crystal & symmetry & system & functional & remark & result \\
\hline
reduced-density amorphous InGaZnO$_4$ (ρ = 4.75 g cm⁻³) & - & In atom (bonded to 5 O; to 6 O without the defect; 2.62 Å from the defect) at an O vacancy holding two H (charge +2; as one H on metal and a hydroxyl; the missing O was bonded to 2 In, 1 Ga and 1 Zn; nearest metals Zn at 2.0 Å, Ga at 2.1 Å, In at 2.6 Å, In at 2.7 Å and Ga at 3.3 Å) & LAK on r2SCAN geometries & such values missed their lab check, which had only other elements; a learned potential made the glass; the sign means little, as η is near 1 & quadrupole coupling C_Q of ¹¹⁵In 211 MHz \\
second transition state in the aqueous oxidation of the Ge-Si bond of Ge(GeH3)(SiH3)(OH)-SiH3 (a cluster model of SiGe) by peracetic acid & - & 3 further explicit waters, etchant at 1 mol/L, multistep oxidation; at this point: H transfer & B3LYP-D4/C-PCM & - & Ge-Si distance (bond to the leaving group) 2.415 Å; magnitude of the imaginary frequency 474 cm-1 \\
the reaction Si3H8* → SiH3SiH2* + SiH3* on Co/Si-terminated CoSi(100) & - & - & optB88-vdW//rev-vdW-DF2 & the same calculation in rev-vdW-DF2 missed its lab check; it probably has a faster way to split & energy of the transition state relative to the gas-phase reactant -2.78 eV \\
F_O in amorphous In-Ga-Zn-O (In:Ga:Zn = 2:3:1) & - & in place of an O atom that was bonded to two Ga (1.86, 2.06 Å) and two In (2.20, 2.23 Å) & r²SCAN & a learned potential made the glass; not checked against measurements; one site in one model & reaction energy of filling the O vacancy (negative if favourable) (from ½F2, charge 0 when empty and +1 when filled, Fermi level at the conduction band minimum) -4.46 eV; reaction energy of filling the O vacancy (negative if favourable) (from ½F2, charge +2 when empty and +1 when filled, Fermi level at the conduction band minimum) -4.27 eV \\
reactant complex of the gas-phase protolysis WH2Cp2 + HCOOH → WH(HCOO)Cp2 + H2 & - & singlet state & PBE0-D3(BJ)//ωB97X-D3(BJ) & not checked against measurements & enthalpy at 298 K relative to the separated reactants -42.1 kJ/mol \\
initially bare Cu(111), after adsorbing 9.1 H per nm² & - & removal of one surface atom as Cu(g), 0.66 nm² cell & rev-vdW-DF2//r2SCAN+rVV10 & not checked against measurements; an upper bound & removal energy (at the easiest site found, with any ligands taken from the surface) 4.49 eV \\
sublimation 1/2 Sn2(OiPr)2Cl2(s) → SnC3ClH7O(g) & - & molecular crystal in the P21/c structure, primitive cell of 2 formula units & r2SCAN+rVV10//rev-vdW-DF2 & the same calculation in rev-vdW-DF2 missed its lab check on differences between like compounds; the molecule's bonding changes as it leaves the crystal & static sublimation energy (no vibrations) 162.8 kJ/mol; sublimation enthalpy at 298 K 157.9 kJ/mol \\
the aqueous equilibrium [Ga(C2H8N2)(H2O)4]³⁺ ⇌ [Ga(C2H8N2)(OH)(H2O)3]²⁺ + H⁺ & - & ligand, in any protonation state: ethylenediamine & ωB97M-V/SMD//B3LYP-D4 with 12 explicit outer waters plus a DLPNO-CCSD(T) correction found without them & the same calculation in ωB97M-V/SMD missed its lab check; the method's mean absolute error on like measurements is 1.9 log units & pKa at 25 °C 4.2 \\
Al$_2$O$_3$ & R$\bar{3}$c & corundum-type, under uniaxial compressive stress along [10$\bar{1}$0] & PBEsol & not checked against measurements; in r2SCAN an instability sets in before the peak; the crystal gives way abruptly & ideal compressive strength (first peak of the true stress) 176.3 GPa; engineering compressive strain at the peak stress 25 % \\
gas-phase protolysis Si(CH3)3(N(CH3)2) + HCl → SiCl(CH3)2(N(CH3)2) + CH4 & - & - & PBE0-D3(BJ)//ωB97X-D3(BJ) & the same calculation in ωB97M-V missed its lab check on activation energies & activation enthalpy at 298 K (from separated reactants, singlet path) 110.8 kJ/mol \\
hcp Ru(11-20) roughened by 0.25 monolayer of its own atoms on random lattice sites & - & ensemble average over 2 supercells, each 80 Å² in surface area & r2SCAN + Boltzmann transport & this method missed its lab check & diffuseness 1 - p of electron scattering (share of drift momentum lost, 0 if specular) 0.784; added resistivity times thickness per surface of a thick film (averaged over current directions) 6.04 μΩ cm nm; added resistivity times thickness per surface of a thick film (current along [0001]) 3.23 μΩ cm nm; added resistivity times thickness per surface of a thick film (current along [1-100]) 8.85 μΩ cm nm \\
wurtzite GaN & P63mc & Hf migration by the vacancy mechanism, path: the lowest for long-range travel within one plane, on Ga's site, paired with a vacancy of Ga, charge -2 & HSE06 & a rival form or path lies close; not checked against measurements & lowest principal value of the saddle's elastic dipole less the ground state's orientation average (positive if it expands the crystal) -11.9 eV; middle principal value of the saddle's elastic dipole less the ground state's orientation average (positive if it expands the crystal) 3.6 eV; highest principal value of the saddle's elastic dipole less the ground state's orientation average (positive if it expands the crystal) 11.4 eV \\
Heusler Ni2NbGa & Fm-3m & r2SCAN structure & PBEsol & the lattice has imaginary phonons at 295 K in one or more functionals & ballistic conductance per area (across the (001) plane) 0.571 ×10¹⁵ S/m²; ballistic conductance per area (across the (110) plane) 0.591 ×10¹⁵ S/m²; ballistic conductance per area (across the (111) plane) 0.613 ×10¹⁵ S/m² \\
Mo(CH3NCH2)(N(CH3)2)3 adsorbed on Mo(110) precovered with 9.1 C per nm² & - & 1.75 nm² of surface per periodic cell & RPBE//rev-vdW-DF2 & the same calculation in rev-vdW-DF2 missed its lab check on clean surfaces; the surface itself rearranges; the layer has a lower arrangement that the search missed; may include a further rebuilding of the surface & formation energy (against Mo(s), CH4(g), NH3(g) and H2(g)) 9.39 eV; change in adsorption energy from the clean surface (positive if weaker) -0.53 eV \\
amorphous In-Ga-Zn-O (In:Ga:Zn = 4:1:1) & - & O atom (bonded to 2 In, 1 Ga and 1 Zn; 2.78 Å from the defect) at an O vacancy holding one H (charge -1; as H on metal; the missing O was bonded to 2 In and 2 Ga; nearest metals Ga at 1.8 Å, Ga at 2.2 Å, In at 2.3 Å, In at 2.3 Å and Ga at 3.4 Å) & r²SCAN & such values missed their lab check; a learned potential made the glass; the structure isn't a minimum in HSE06; it may ionize in a larger cell; metals trap two of the electrons, and in HSE06 such forms are almost never as stable as charge +1 & quadrupole coupling C_Q of ¹⁷O -1.82 MHz; field-gradient asymmetry η 0.84 \\
fourth intermediate in the aqueous cleavage of the Ti-O bond of Ti(OH)3-OTi(OH)3 (a cluster model of TiO2) by H2O2 (keeping its O-O bond) & - & 3 further explicit waters, etchant at 1 mol/L, a path on which the metal first binds the new group; at this point: with the bond whole and a new group other than water on the metal & B3LYP-D4/C-PCM & - & Ti-O distance (bond to the leaving group) 2.106 Å \\
gas-phase bond cleavage in PbF$_2$⁻ yielding PbF + F⁻ & - & - & ωB97M-V//ωB97X-D3(BJ) & not checked against measurements & dissociation energy at 0 K 2.35 eV \\
Ta$_3$N$_5$ (amorphous) & - & reaction Ta-N + H2O → Ta-OH + H-N of one molecule with one Ta-N bond, for one 2.06 Å Ta–N bond chosen for its low-energy transition state, attacked Ta coordinated by 6 N, leaving N by 3 Ta, Ta–N–Ta angles 103° and 119° to that bond & r2SCAN+rVV10 & this method missed its lab check on reaction energies; a learned potential made the glass; other bonds change too; the search is unsure in glasses with a metal; the attacked bond doesn't fully break & free energy of reaction (each gas at 1 bar, 25 °C) -0.35 eV; free energy of reaction (each gas at 1 bar, 400 °C) 0.28 eV; free energy of reaction (each gas at 1 bar, 900 °C) 1.07 eV \\
pristine W(110) & - & surface W atom (bonded to 10 W, and to Zn of the adsorbate; level with the adsorbate-free surface's top heavy atom; one of 3 alike) beside reacted ZnEt2 (split into C2H5Zn (on W) and C2H5 (on W)), coverage = 0.88/nm2 & r2SCAN on r2SCAN+rVV10 geometries & other products may be lower & Bader charge of W (ground state) -0.04 e; Bader charge of W (with the core hole, counting its charge) -0.65 e; range of the initial-state W 4f7/2 shifts over the like atoms (highest less lowest) 0.07 eV \\
loss of F⁻ from MoF$_6$ on gas-phase electron attachment to leave neutral MoF$_5$ & - & - & B2GP-PLYP-D3(BJ)//ωB97X-D3(BJ) & not checked against measurements & thermochemical threshold energy at 0 K 0.41 eV \\
diamond cubic Si & Fd$\bar{3}$m & Ge$_{\mathrm{Si}}$–H$_{\mathrm{i}}$ complex, total magnetic moment 0 μB for q = +1 and 1 μB for q = 0 & HSE06 & one charge is never the lowest (negative U) & transition level above valence band (+1/0) 0.97 eV; transition level below conduction band (+1/0) 0.18 eV \\
5-layer stack of MoS2 in AbA BcB CaC AcA BaB stacking & - & stacking order: bottom → top, anions: uppercase & HSE06 on r2SCAN+rVV10 geometries & not checked against measurements & conduction band minimum relative to the vacuum above (at K) -4.266 eV; share of the conduction band minimum on layer 1 from the bottom 100 %; share of the conduction band minimum on layer 2 from the bottom 0.00 %; share of the conduction band minimum on layer 3 from the bottom 0.00 %; share of the conduction band minimum on layer 4 from the bottom 0.00 %; share of the conduction band minimum on layer 5 from the bottom 0.00 % \\
amorphous In-Ga-Zn oxide (In:Ga:Zn = 1:4:1) & - & Ga atom (bonded to 4 O at 1.83 to 1.95 Å), defect-free, quenched sample 2 & r²SCAN & such values missed their lab check; a learned potential made the glass; the sign means little, as η is near 1 & quadrupole coupling C_Q of ⁷¹Ga 17.4 MHz; field-gradient asymmetry η 0.91 \\
CCHCHCHCCHC* fragmentation step giving CCHCHCHC* + CHC* on an Ir(111) slab & - & - & RPBE//rev-vdW-DF2 & not checked against measurements & reaction energy (each species adsorbed separately) 0.14 eV \\
an isolated pair of neutral Na and Rh atoms & - & lowest electronic state found, relative to the separate atoms & scalar-relativistic PBE0 & not checked against measurements & interaction energy (0.2 Å apart) 9174.3 eV; interaction energy (0.25 Å apart) 5637.5 eV; interaction energy (0.3 Å apart) 3676.2 eV; interaction energy (0.35 Å apart) 2532.0 eV; interaction energy (0.4 Å apart) 1819.2 eV; interaction energy (0.45 Å apart) 1326.4 eV \\
missing O atom near the interface of amorphous HfO$_2$ with amorphous InGaZnO$_4$ & - & site with 2 Hf, 1 In and 1 Zn neighbors in amorphous InGaZnO$_4$, 0.1 Å away from interface 2, electron chemical potential at the a-InGaZnO$_4$ VBM, with respect to O$_2$ molecules & HSE06 & one site in one model; a nearby site is lower; a lower state of another sort isn't counted; a lower structure may be missing; not checked against measurements & formation energy (charge +2) -2.31 eV \\
free-standing monolayer 2H-MoTe$_2$ with O replacing Te next to a vacancy of Te in the opposite Te plane & - & - & dielectric-dependent range-separated hybrid r2SCAN & - & most stable charge with Fermi level in mid gap 0.00 e; highest stable charge 1 e; lowest stable charge -1 e \\
α-quartz SiO$_2$ & P3$_2$21 & F$_{\mathrm{i}}$–H$_{\mathrm{i}}$ complex, charge-state-specific ground-state geometry & HSE06 & not checked against measurements & relaxation volume (charge 0) 31.6 Å³; slope of the formation energy with tensile biaxial strain in the (001) plane (charge 0) -123 meV/%; slope of the formation energy with tensile strain under uniaxial stress along [100] (charge 0, minimum over orientations) -91 meV/%; slope of the formation energy with tensile strain under uniaxial stress along [100] (charge 0, maximum over orientations) -35 meV/% \\
transfer of one chlorine atom from SiCl$_2$* to the surface, leaving SiCl*, on Ni/Si-terminated NiSi(111) with Si preadsorbed at an areal density of 13.0 nm⁻² & - & 1.16 nm² of surface per periodic cell & r2SCAN+rVV10//rev-vdW-DF2 & not checked against measurements & reaction energy (each species adsorbed separately) -0.27 eV \\
zinc-blende InAs & - & Au$_{\mathrm{In}}$ & r2SCAN+rVV10 & this charge state isn't settled & Bader charge of the Au atom (defect charge 0) -0.21 e \\
gas-phase reaction VO(OiPr)3 + HF → VOF(OiPr)2 + iPrOH & - & - & ωB97M-V//PBE0-D3(BJ) & not checked against measurements & reaction enthalpy at 298 K -20.8 kJ/mol; Gibbs energy of reaction at 298 K and 1 bar -40 kJ/mol; Gibbs energy of reaction at 500 K and 1 bar -55 kJ/mol; Gibbs energy of reaction at 700 K and 1 bar -70 kJ/mol \\
gaseous SeHMe & - & name: hydrido(methyl)selenium & CCSD(T)//ωB97X-D3(BJ) & not checked against measurements & adiabatic ionization energy 8.96 eV \\